DFT results

At the r²SCAN level, Ba3WN3 in P63/m shows an E_form of -0.94 eV per atom. At the r2SCAN+rVV10 level, ZnSiAsP in I212121 shows an E_form of -0.32 eV per atom. According to r²SCAN, Ti2AlB6 in P6/mmm has an E_form of -0.72 eV per atom. At the r²SCAN level, EuNi2Ga3 in P6/mmm shows an E_form of -0.48 eV per atom. At the r²SCAN level, LaMn4Si2 in P42/mnm shows an E_form of -0.44 eV per atom. According to r²SCAN, Be2Si2As3P in C2 has an E_form of -0.33 eV per atom. Experimentally, NiH (Fm-3m) has a formation enthalpy of -4.4 kJ/mol, or -0.0228 eV/atom. At the r²SCAN level, nickel hydride (NiH) in Fm-3m shows an E_form of -0.01 eV per atom. According to r2SCAN+rVV10, CuAu2NbTe4 in P-42m has an E_form of -0.28 eV per atom.